Simulation summary

| crystal | space group | functional | remark | energy of mixing from AgSb and CuSb in the Cmcm structure [meV/atom] |
|---|---|---|---|---|
| monoclinic CuAgSb2 | Pm | HSEsol | doubtful: it includes the strain energy of another functional's geometry | 28.03 |